Computed values

formula  space group  system  method  remark  isotropic ⁹⁹Tc hyperfine coupling a [MHz]  ⁹⁹Tc dipolar hyperfine constant b (A∥ = a + 2b) [MHz]
tetragonal strontium titanate  -  Tc on the Ti site, charge 0, spin 3/2, about C1 symmetry, nucleus: Tc with 6 O at 1.97 to 2.00 Å, part of the defect and with the most spin  HSE06  transition-metal guests' couplings missed their lab check; some of the distortion may be the host's own; the orbital term is left out, and may be large  -330  0.25
monoclinic zirconia  No. 14  Tc on the Zr site, charge 0, spin 3/2, about C1 symmetry, nucleus: Tc with 6 O at 1.94 to 2.16 Å, part of the defect and with the most spin  HSE06  transition-metal guests' couplings missed their lab check; the orbital term is left out, and may be large  -341  7.80
wurtzite zinc oxide  -  Tc on the Zn site, charge +1, spin 2, about Cs symmetry, nucleus: Tc with 5 O at 2.05 to 2.19 Å, part of the defect and with the most spin  r2SCAN on HSE06 geometries  transition-metal guests' couplings missed their lab check; the orbital term is left out, and may be large  -274  -28.9